DFT results

| formula | symmetry | functional | absorption cross section per unit volume of a small sphere in water from 400 to 700 nm [μm²/μm³] | absorption cross section per unit volume of a small sphere in water from 700 to 1350 nm [μm²/μm³] |
|---|---|---|---|---|
| ScAuGaAl | Pmmm | DFT-r2SCAN | 15 | 5.4 |